Si5CGe4 [Cm], (010) surface, 3.7 Å film by r²SCAN → ionization energy 5.3 eV